Computed values

At the r²SCAN level, an O atom (bonded to 2 In and 1 Ga; 3.96 Å from the defect) at an O vacancy (charge 0; the missing O was bonded to 3 Ga; nearest metals Ga at 1.5 Å, Ga at 1.6 Å, Ga at 2.4 Å, In at 3.4 Å and Ga at 3.4 Å) in amorphous In-Ga oxide (In:Ga = 1:1) (remark: not checked against measurements; a learned potential made the glass; with the core hole its sign may differ) shows an O 1s BE shift (initial state only) vs. mean O BE of the defect-free film of -0.30 eV and an initial-state oxygen 1s core-electron binding energy minus that of the same atom without the defect of 0.19 eV.
According to r2SCAN+rVV10, the removal of one surface atom as Si(g) on O-covered buckled-dimer Si₀.₅Ge₀.₅(100)-p(2×2) (19.6 O per nm², starting from the bare surface) (1.23 nm² surface cell) (remark: not checked against measurements; a rebuilt layer, which a real surface needn't reach; an upper bound; one random arrangement of the alloy) has an E_removal (easiest site found, any ligands from the surface) of 8.19 eV.
At the HSE06-D3(BJ)//r2SCAN+rVV10 level, the reaction Ge-O-H* + Zr(NMe2)4 → Ge-O-Zr(NMe2)3* + HNMe2 (next cycle's ligand exchange; following O-H* + GeCl4 → O-GeCl3* + HCl and then O-GeCl3* + H2O → O-GeCl2(OH)* + HCl and then O-GeCl2(OH)* + H2O → O-GeCl(OH)2* + HCl and then O-GeCl(OH)2* + H2O → O-Ge(OH)3* + HCl; the grafted Ge is bonded to one O of the surface) on hydroxylated α-cristobalite SiO₂(101) (single silanols, 4.9 OH/nm²) (1.63 nm² supercell) shows a theoretical HOMO–LUMO gap of the thin slab before reaction (including surface states) of 7.57 eV, a vacuum-referenced highest occupied level of the unreacted slab of -9.01 eV, a vacuum-referenced LUMO level of the slab prior to the reaction of -1.44 eV, a theoretical thin-slab band gap including surface states after the reaction and removal of any gaseous product of 4.50 eV, an E_HOMO − E_vac of the slab after the reaction step with any gaseous product removed of -5.68 eV and a slab ε_LUMO referenced to the vacuum level (after the step, any evolved gas removed) of -1.18 eV.
At the r²SCAN level, a Zn atom (bonded to 4 O; 3.10 Å from the defect) at an O vacancy holding one H (charge +1; as H on metal; the missing O was bonded to 3 In; nearest metals In at 2.1 Å, In at 2.2 Å, In at 2.5 Å, Zn at 3.1 Å and Zn at 3.1 Å) in amorphous In-Zn oxide (In:Zn = 2:1) (remark: such values missed their lab check; a learned potential made the glass; the sign means little, as η is near 1) shows a ⁶⁷Zn quadrupolar coupling constant C_Q of -18.9 MHz and an electric-field-gradient (EFG) asymmetry η of 0.95.
According to rev-vdW-DF2, an ordered monolayer of the carboxylic acid C7H5F9O2 (R-COOH → RCOO* + H*, R = 1H,1H,2H,2H-perfluorohexyl, H* on a surface anion) on clean GaN(101̄0) surface (grafting density 3.04 molecules/nm², 1 per simulation cell) (remark: this kind of calculation missed its lab check) has an adlayer thickness from the outermost atom of the uncoated surface to that of the adsorbates, disregarding hydrogen of 8.4 Å.
At the optB88-vdW//rev-vdW-DF2 level, the reaction NiCl2* → NiCl* + Cl* on Al/Ni-terminated NiAl(110) precovered with 7.5 CH3 per nm² (0.94 nm² cell) (remark: the same calculation in rev-vdW-DF2 missed its lab check on clean surfaces' barriers; the layer rearranges into a higher form than its reference, and a lower one may exist; the layer has a lower arrangement that the search missed; the saddle has no imaginary mode on a rigid slab; the barrier may be too low, as DFT didn't follow the whole path) shows an activation energy from the adsorbed reactant of 0.61 eV.
According to r²SCAN, an O atom (bonded to 1 In, 1 Ga and 1 Zn; 2.90 Å from the defect) at interstitial H (charge +1; as a hydroxyl; nearest metals Zn at 2.3 Å, Zn at 2.4 Å, Zn at 2.5 Å, Ga at 2.6 Å and In at 2.9 Å) in amorphous InGaZnO₄ generated with a cooling rate of 3 K/ps (remark: such values missed their lab check; a learned potential made the glass; includes a lasting rearrangement of the glass) has a ¹⁷O quadrupole coupling C_Q (eQV_zz/h) of 4.90 MHz and an electric-field-gradient (EFG) asymmetry η of 0.78.
At the LAK on r2SCAN geometries level, a Zn atom (bonded to 4 O; 2.31 Å from the defect) at an O vacancy holding two H (charge +2; as one H on metal and a hydroxyl; the missing O was bonded to 4 Zn; nearest metals Zn at 1.9 Å, Zn at 2.0 Å, Zn at 2.4 Å, Zn at 2.7 Å and Zn at 3.5 Å) in amorphous Ga-Zn oxide (Ga:Zn = 1:5) (remark: such values missed their lab check; a learned potential made the glass) shows a ⁶⁷Zn quadrupolar coupling constant C_Q of 15.3 MHz.
At the r²SCAN level, Bi on Ru's site in amorphous Ru70Ta30 (mean over sites) (remark: not checked against measurements; a learned potential made the glass; only 1 site gave a value; sites were chosen for an easy hop of the host's atom) shows a binding energy with an adjacent ruthenium vacancy, positive when binding is favorable of 0.80 eV and a barrier to jump into a neighbouring Ru vacancy of 0.40 eV.
At the ωB97X-D3(BJ) level, the reactant complex of the gas-phase silylation SnCl2 + SiH2Cl2 → Sn(SiHCl2)Cl + HCl (singlet) shows a H–Cl separation for the bond created by the reaction of 3.09 Å and a H-Cl Mayer bond order (bond formed by the reaction) of 0.00.
According to harmonic transition-state theory on rev-vdW-DF2, the reaction CN* → C* + N* on Al/Cu-terminated η2-CuAl(001) (axes b < c < a) (remark: this method missed its lab check on barriers) has a log10 of the forward rate constant in s⁻¹ at 200 °C of -16.4, a log10 of the forward rate constant in s⁻¹ at 300 °C of -11.4, a log10 of the forward rate constant in s⁻¹ at 400 °C of -7.9 and a log10 of the reverse rate constant in s⁻¹ at 300 °C, per site at unit coverages of -3.2.
At the r2SCAN+rVV10//rev-vdW-DF2 level, the reaction Zr(CH3CH(CH2)CH3)I3* + H* → ZrI3* + CH3CH(CH3)CH3* on Al-terminated D023-ZrAl3(110) (remark: the same calculation in rev-vdW-DF2 missed its lab check) shows an E_a relative to separately adsorbed reactants of 0.73 eV.
According to RPBE//r2SCAN+rVV10, the reaction F(g) → F(surface) on O-modified Ir(111) (0.25 ML O in fcc threefold hollows, 2×2) with 3.9 F per nm² adsorbed (1.02 nm² surface cell) (remark: r2SCAN+rVV10 missed its lab check) has a mean reaction energy between zero coverage and this coverage of -3.15 eV.
According to HSE, Ga_Hf point defect close to the interface of amorphous HfO₂ on amorphous In₃GaZn₂O₈ (0.1 Å from interface 1 in a-In₃GaZn₂O₈, coordinated by 6 O) (remark: one site in one model; a metastable level; the glass itself may hold the carrier; this method missed its lab check; includes rebonding) has a vertical defect level above the valence band edge of amorphous In₃GaZn₂O₈, charge state 0 to -1 of 2.71 eV, a structural relaxation energy after vertical charging, q = 0 to q = -1 of 1.78 eV and a mass-weighted structural difference between the equilibrium geometries in charge states 0 and -1 of 8.9 amu^½ Å.
According to ωB97M-V/SMD//B3LYP-D4, scission of the Ge–O linkage in Ge(GeH₃)(OH)₂–OGeH₃ (cluster representing the native oxide on Ge) by HF in water (associative attack at 1 molar etchant, with 3 more water molecules included explicitly) (remark: this method missed its lab check; in ωB97M-V/SMD it lies below a neighboring minimum, so is no barrier from that side) has a Gibbs energy ΔG at 25 °C of transition state 2 (2 hydrogen transfers) referenced to infinitely separated reactants of 50.0 kJ mol⁻¹ and a Gibbs free energy change at 25 °C from the isolated reactants to the third transition state (transfer of hydrogen) of 44.2 kJ mol⁻¹.
According to harmonic transition-state theory on optB88-vdW//rev-vdW-DF2, the decomposition of surface-bound MoF₅ to surface-bound MoF₄ and F on Mo(110) with 14.3 coadsorbed Al atoms per nm² (surface cell area 1.12 nm²) (remark: the same calculation in rev-vdW-DF2 missed its lab check on clean surfaces' barriers; an adsorbed state may be short-lived; it may split as it lands; may be too fast, as any rise to the separated fragments isn't counted) has a log10 of the forward rate constant in s⁻¹ at 200 °C of 12.4, a log10 of the forward rate constant in s⁻¹ at 300 °C of 12.5 and a log10 of the forward rate constant in s⁻¹ at 400 °C of 12.5.
At the r²SCAN level, interstitial Co in amorphous GeS₂ (net charge +1, mean of per-cell minimum-energy sites) (remark: a learned potential made the glass; the guest binds to a flaw of the glass in some cells; charge or spin leaves the guest in some cells) shows a Bader charge of Co of 0.86 e and a total spin moment M_tot of 2 μB.
According to HSE06 on r2SCAN geometries, interstitial Mo in amorphous GeS₂ (charge state q = 0, arithmetic mean over cells) (remark: not checked against measurements; a learned potential made the glass; a saddle is unconfirmed; the guest binds to a flaw of the glass in some cells; a lower path may be missing) has an effective migration barrier over 10 Å, measured from the lowest site of 2.79 eV.
At the r²SCAN level, a Sr-on-Hf substitution adjacent to a C-on-O substitution in baddeleyite-type hafnium oxide (q = +2, 3-fold coordinated O site, host O–Hf bond lengths 2.04–2.14 Å) shows a QTAIM charge of a single O atom 1.6 Å away from the defect centre of -1.32 e, a QTAIM charge of a single O atom 1.9 Å away from the defect centre of -1.27 e, a QTAIM charge of a single Hf atom 2.8 Å away from the defect centre of 2.57 e, a QTAIM charge of a single O atom 2.8 Å away from the defect centre of -1.34 e, a QTAIM charge of a single O atom 2.9 Å away from the defect centre of -1.34 e and a QTAIM charge of a single Hf atom 3.2 Å away from the defect centre of 2.63 e.
At the ωB97M-V//ωB97X-D3(BJ) level, the abstraction reaction SiH₂I₂ + Br → SiHI₂ + HBr in the gas phase shows a quantum tunnelling correction factor at 100 °C from the Eckart model for the highest transition state of 1, a quantum tunnelling correction factor at 200 °C from the Eckart model for the highest transition state of 1, a quantum tunnelling correction factor at 300 °C from the Eckart model for the highest transition state of 1 and a quantum tunnelling correction factor at 400 °C from the Eckart model for the highest transition state of 1.
According to GGA-PBEsol, wurtzite-structure Al₀.₇₅Sc₀.₂₅N with 6.25% cation-site occupancy by zirconium and 2.08% charge-compensating metal-site vacancies (film orientation (0001), +1% biaxial strain, single quasi-random Al₃₂Sc₁₂Zr₃N₄₈ supercell, lowest unconstrained path located for switching 48 formula units) (remark: not checked against measurements) has a ferroelectric switching barrier of 41.8 meV per formula unit.
At the r²SCAN level, Cl interstitial near the amorphous Al₂O₃/amorphous InGaZnO₄ interface (amorphous InGaZnO₄ side of interface 1, depth 0.9 Å, bound to 1 Ga and 1 Zn in the +1 charge state, 1 Ga and 1 Zn in the -1 state) (remark: one site in one model; a metastable level in HSE06; the glass itself may hold the carrier; includes a wider rearrangement of the stack; involves a charge at which the stack's own anions bond to each other; the defect moves or rebonds away from this site; the same calculation in HSE06 missed its lab check) shows an E_t − E_v (+1/0), a-InGaZnO₄ of 0.54 eV.
At the HSE level, a P-on-Si substitution adjacent to an Al-on-Si substitution in zircon-type ZrSiO₄ (charge +1, spin 1/2, about Cs symmetry, nucleus: Si with 4 O at 1.62 to 1.63 Å, 3.54 Å from the atom with the most spin, mean of 2 alike) shows a site spin magnetisation (Voronoi-cell integration) of 0.000 electrons.
At the r²SCAN level, an O atom (bonded to 3 In and 1 Ga; 3.11 Å from the defect) at an O vacancy (charge +2; the missing O was bonded to 2 In and 1 Ga; nearest metals Ga at 2.0 Å, In at 2.3 Å, In at 2.6 Å, Ga at 2.9 Å and Ga at 3.7 Å) in amorphous ternary oxide containing indium and gallium in a mole ratio of 2 to 1 (remark: such values missed their lab check; a learned potential made the glass; the sign means little, as η is near 1) shows a ¹⁷O quadrupole coupling C_Q (eQV_zz/h) of 3.21 MHz and an electric-field-gradient (EFG) asymmetry η of 0.97.